Simulation summary

DFT-r2SCAN run on amorphous mixed oxide of indium, gallium and zinc in the atomic proportions 1:4:1, Ga atom (neighbours O at 1.81, 1.88, 1.88 and 1.91 Å; nearest metal Ga at 3.08 Å; 4.9 Å from the defect) at an O vacancy (charge +1; the missing O was bonded to 3 Ga; nearest metals Ga at 1.7 Å, Ga at 1.9 Å, Ga at 2.6 Å, Zn at 3.4 Å and Ga at 3.4 Å) (remark: not checked against measurements; a learned potential made the glass; this method's Ga and In couplings were 30 to 70% too small in two measured radicals; the isotropic part lacks core polarization; this form is never the stable one in HSE06) finished: a_iso for ⁶⁹Ga = 23.2 MHz, ⁶⁹Ga principal HFCC (smallest in magnitude) = 21.9 MHz, intermediate-magnitude principal value of the ⁶⁹Ga hyperfine tensor = 22.2 MHz, gallium-69 principal hyperfine parameter A of largest magnitude = 25.5 MHz
LAK on r2SCAN geometries run on amorphous mixed oxide of indium, gallium and zinc in the atomic proportions 1:3:6, Ga atom (neighbours O at 1.81, 1.81 and 1.81 Å; nearest metal Ga at 2.73 Å; 1.76 Å from the defect) at an O vacancy (charge +1; the missing O was bonded to 2 Ga and 1 Zn; nearest metals Ga at 1.6 Å, Ga at 1.8 Å, Zn at 2.5 Å, Ga at 3.4 Å and Zn at 3.5 Å) (remark: not checked against measurements; a learned potential made the glass; the isotropic part lacks core polarization; this form is never the stable one in HSE06) finished: a_iso for ⁶⁹Ga = 474 MHz, ⁶⁹Ga principal HFCC (smallest in magnitude) = 417 MHz, intermediate-magnitude principal value of the ⁶⁹Ga hyperfine tensor = 418 MHz, gallium-69 principal hyperfine parameter A of largest magnitude = 588 MHz
DFT-r2SCAN run on InGaZnO4 in the amorphous phase, Ga atom (neighbours O at 1.89, 1.93, 1.99, 2.03, 2.05 and 2.11 Å; nearest metal Ga at 2.86 Å; 4.51 Å from the defect) at an O vacancy (charge +1; the missing O was bonded to 2 Ga and 1 Zn; nearest metals Ga at 1.7 Å, Ga at 1.8 Å, Zn at 2.0 Å, In at 3.7 Å and Zn at 3.8 Å) (remark: not checked against measurements; a learned potential made the glass; this method's Ga and In couplings were 30 to 70% too small in two measured radicals; the isotropic part lacks core polarization; this form is never the stable one in HSE06) finished: a_iso for ⁶⁹Ga = 41.1 MHz, ⁶⁹Ga principal HFCC (smallest in magnitude) = 39.7 MHz, intermediate-magnitude principal value of the ⁶⁹Ga hyperfine tensor = 39.8 MHz, gallium-69 principal hyperfine parameter A of largest magnitude = 43.7 MHz
DFT-r2SCAN run on Ga2O3 in the amorphous phase, Ga atom (neighbours O at 1.94, 1.94, 1.98, 1.99, 2.02 and 2.11 Å; nearest metal Ga at 2.77 Å; 2.63 Å from the defect) at interstitial H (charge 0; as a hydroxyl; nearest metals Ga at 2.1 Å, Ga at 2.5 Å, Ga at 2.6 Å, Ga at 3.0 Å and Ga at 3.0 Å) (remark: not checked against measurements; a learned potential made the glass; it may ionize in a larger cell; this method's Ga and In couplings were 30 to 70% too small in two measured radicals; the isotropic part lacks core polarization; this form is never the stable one in HSE06) finished: a_iso for ⁶⁹Ga = 101 MHz, ⁶⁹Ga principal HFCC (smallest in magnitude) = 99.0 MHz, intermediate-magnitude principal value of the ⁶⁹Ga hyperfine tensor = 99.0 MHz, gallium-69 principal hyperfine parameter A of largest magnitude = 105 MHz